Q: What does r²SCAN molecular dynamics give for the recoil ejection of Al2Cl5 from the surface of hydroxylated α-Al2O3(0001), with 15.3 bridging OH per nm², then modified (OH replaced by Cl: 15.3 per nm²) (Al₂Cl₅ launched outward along the surface normal with 3.395 eV, all its atoms at one velocity, 2 Al-Cl surface bonds, Al 1.71 Å below the highest atom, 1.37 nm² cell at 0 K, single run, the outgoing fragment being the kicked atoms with any ligands still hanging on, minus any that broke away)?
A: The magnetic moment within the departing fragment's atomic spheres (at 32.04 fs) is 0.00 μB, the magnetic moment within the departing fragment's atomic spheres (at 65.04 fs) is 0.00 μB, the magnetic moment within the departing fragment's atomic spheres (at 98.04 fs) is 0.00 μB, the magnetic moment within the departing fragment's atomic spheres (at 137.04 fs) is 0.00 μB, the magnetic moment within the departing fragment's atomic spheres (at 176.04 fs) is 0.00 μB and the magnetic moment within the departing fragment's atomic spheres (at 218.04 fs) is 0.00 μB.

Q: What does PBEsol on HSE06 geometries give for a mercury-for-silicon substitution (Hg_Si) in low quartz (SiO₂) (spin-3/2 center with charge +1 and roughly C1 symmetry) (remark: a lower, rearranged state exists; the ground state is unsure)?
A: The net spin on all the Hg atoms is 0.15 electrons, the net spin on all the O atoms is 2.86 electrons and the net spin on all the Si atoms is -0.01 electrons.

Q: What does LAK on r²SCAN geometries give for a Zn atom (bonded to 4 O; to 5 O without the defect; 2.46 Å from the defect) at an O vacancy holding two H (charge 0; as two H on metals; the missing O was bonded to 2 Ga and 2 Zn; nearest metals Ga at 2.2 Å, Ga at 2.4 Å, Zn at 2.5 Å, Zn at 2.6 Å and Ga at 3.6 Å) in amorphous gallium-zinc oxide (2:1 Ga:Zn) (remark: such values missed their lab check; a learned potential made the glass)?
A: The quadrupole coupling C_Q of ⁶⁷Zn is -24.1 MHz.

Task: estimate the HSE06-D3//r²SCAN+rVV10 result for HNMe2 adsorbed on Ge(111), with one Cl on each top Ge atom (non-dissociative adsorption, θ = 0.80 nm⁻²) (remark: not checked against measurements; the gap nearly closes, so it's sensitive to the cell and method).
Answer: adsorption energy (negative if bound) -0.25 eV

Task: estimate the r²SCAN+rVV10//rev-vdW-DF2 result for the decomposition of Al(CH₃)₂Cl* to Al(CH₃)Cl* + CH₃* on acac-covered Al/Sc-terminated Al₃Sc(111) at 2.5 acac/nm² (2.03 nm² cell, acac: acetylacetonate) (remark: the same calculation in rev-vdW-DF2 missed its lab check on clean surfaces' barriers; the barrier may be too high, as the path starts above the reactants' lowest state; it binds differently on the clean surface; the clean surface's cell may differ in width).
Answer: energy of the transition state less that on the clean surface, both relative to the gas 1.08 eV

Q: What does RPBE//rev-vdW-DF2 give for the reaction Ru(C6H6)(chd)* → Ru(C6H6)* + chd* on Ru(10-15) precovered with 11.8 H per nm² (1.69 nm² cell, chd: 1,3-cyclohexadiene) (remark: DFT didn't follow the whole path)?
A: The energy of the transition state relative to the gas-phase reactant is 0.84 eV and the energy of the transition state less that on the clean surface, both relative to the gas is 1.48 eV.

Q: What does r²SCAN+rVV10//rev-vdW-DF2 give for Si₂H₆ adsorbed on Mo(321) with an F precoverage of 10.8 nm⁻² (slab area 1.11 × 10⁻¹⁴ cm² per cell) (remark: a rough estimate, and no saddle; the path's top lies elsewhere)?
A: The energy to press the molecule through the layer, relative to the gas is 0.20 eV.

Q: What does RPBE give for Ta cluster with 4 atoms on Rh(111) (before reaction with the surface) (remark: the same calculation in r2SCAN+rVV10 missed its lab check)?
A: The energy of the heaped or upright form less the flat-lying form is 1.28 eV.

Task: estimate the DFT-HSE06 result for a defect pair of a magnesium monovacancy and a gallium-for-magnesium substitution (V_Mg–Ga_Mg) in rock-salt MgO (charge 0, spin 1/2, about Cs symmetry, nucleus: O with 5 Mg at 2.00 to 2.06 Å, 3.05 Å from the atom with the most spin, mean of 2 alike) (remark: HSE06, which gave the structure, may spread the hole too far).
Answer: net p spin on the atom (in its PAW sphere) 0.029 electrons

Q: What does RPBE on rescaled r²SCAN geometries give for nitrogen at an interstitial site (Nᵢ) in HfB₂ (P6/mmm) (at 1 bar N₂, assuming no compound formation) (remark: not checked against measurements)?
A: The log10 of the solubility in N atoms per host atom (100 °C) is -58.3, the log10 of the solubility in N atoms per host atom (400 °C) is -34.2 and the log10 of the solubility in N atoms per host atom (800 °C) is -23.0.

Task: estimate the rev-vdW-DF2 result for Ru(cyclo[CH₂CHCHCHCHCH])* dissociation on Al/Ru-terminated RuAl(110) (yielding Ru* + cyclo[CH₂CHCHCHCHCH]*) (remark: this method puts whole depositions too far uphill; an adsorbate's ring lies on the surface, and has nearly left its metal).
Answer: reaction energy (each species adsorbed separately) 0.38 eV

Task: estimate the HSE06//r²SCAN+rVV10 result for the Si(111) surface with every top-layer Si capped by one OH, after 2.6 OH per nm² are exchanged for Cl (periodic surface cell, 1.15 nm² in area) (remark: r2SCAN+rVV10 missed its lab check on level shifts).
Answer: shift of the vacuum level from the unmodified surface (against the potential deep in the slab) 0.67 eV